DFT results

Compound  Case  Method  Remark  log10 of the reverse rate constant in s⁻¹ at 300 °C, per site at unit coverages  log10 γ (reaction probability per gas-phase collision with the surface, no blocking by the layer, 300 °C)
reaction SiH3CH3* → SiH2CH3* + H* on Ru/Si-terminated CsCl-type RuSi(110) precovered with 7.2 Cl per nm²  cell cross-section 0.97 nm^2  harmonic transition-state theory on rev-vdW-DF2  this method missed its lab check on clean surfaces' barriers; the surface itself rearranges; the layer rearranges into a higher form than its reference, and a lower one may exist  9.3  -0.4